[r²SCAN] Rb2Na3H5 (C2/m): formation energy = -0.25 eV/atom